Simulation summary

Cu5Ge in #155; mBEEF; near-Fermi-level density of states (DOS, window half-width ≈ 0.2 eV): 0.277 states/eV per atom
Sc2RuAl in #225; MS2; near-Fermi-level density of states (DOS, window half-width ≈ 0.2 eV): 0.547 states/eV per atom; average Fermi velocity: 4.443 10⁵ m/s
RuO2 in P42/mnm; MS1; near-Fermi-level density of states (DOS, window half-width ≈ 0.2 eV): 0.433 states/eV per atom
Ta2Ti3Ir in #166; HSE06; near-Fermi-level density of states (DOS, window half-width ≈ 0.2 eV): 0.552 states/eV per atom; G_VRH: 105.3 GPa; polycrystalline Young's modulus (Hill): 267.6 GPa; elastic stiffness coefficient c11: 295.9 GPa; elastic stiffness coefficient c12: 92.93 GPa; elastic stiffness coefficient c13: 158.5 GPa
HfTiMnPd in P4mm; LDA; near-Fermi-level density of states (DOS, window half-width ≈ 0.2 eV): 0.711 states/eV per atom; average Fermi velocity: 3.839 10⁵ m/s
TaNi5 in #216, +2.4% [111] uniaxial strain; r2SCAN; near-Fermi-level density of states (DOS, window half-width ≈ 0.2 eV): 0.706 states/eV per atom; strain-induced change in total energy: 6.433 meV/atom; σ_uniaxial (tensile > 0): 7.378 GPa
HfCdZn in #129, constrained to the HfAgZn lattice; r2SCAN; near-Fermi-level density of states (DOS, window half-width ≈ 0.2 eV): 0.546 states/eV per atom; unscreened plasma energy averaged over polarisation directions: 4.549 eV; intraband plasma frequency ω_p (E ∥ ab): 4.906 eV; bare c-axis plasma frequency ω_p,c: 3.732 eV; orientationally averaged ρλ figure of merit: 13.45 10⁻¹⁶ Ω m²; ρλ perpendicular to the c-axis: 11.54 10⁻¹⁶ Ω m²
ZrIrCoAl in F-43m; r2SCAN; near-Fermi-level density of states (DOS, window half-width ≈ 0.2 eV): 0.261 states/eV per atom; average Fermi velocity: 4.858 10⁵ m/s; spin polarization near the Fermi level: 99.90 %; maximum site-projected spin moment: 1.317 Bohr magnetons
Pt6Zn2N in Fm-3m, on the lattice of Ni6Zn2N; rev-vdW-DF2; near-Fermi-level density of states (DOS, window half-width ≈ 0.2 eV): 0.484 states/eV per atom
ScAlGe in #139; rVV10; near-Fermi-level density of states (DOS, window half-width ≈ 0.2 eV): 0.419 states/eV per atom
MgNiCu in #74; r2SCAN+rVV10; near-Fermi-level density of states (DOS, window half-width ≈ 0.2 eV): 0.535 states/eV per atom
MnP-type vanadium monosulfide; AM05; near-Fermi-level density of states (DOS, window half-width ≈ 0.2 eV): 0.900 states/eV per atom
orthorhombic nickel monosilicide in #62; SOGGA; near-Fermi-level density of states (DOS, window half-width ≈ 0.2 eV): 0.255 states/eV per atom
Zr2PdSb3 in #115; OFR2; near-Fermi-level density of states (DOS, window half-width ≈ 0.2 eV): 0.508 states/eV per atom
Ca2Au in Cmce; v2-sregTM; near-Fermi-level density of states (DOS, window half-width ≈ 0.2 eV): 0.788 states/eV per atom
Ba3Li2Zn in #123; HSE06; near-Fermi-level density of states (DOS, window half-width ≈ 0.2 eV): 1.059 states/eV per atom; G_VRH: 8.40 GPa; polycrystalline Young's modulus (Hill): 20.51 GPa; elastic stiffness coefficient c11: 22.95 GPa; elastic stiffness coefficient c12: 7.69 GPa; elastic stiffness coefficient c13: 7.95 GPa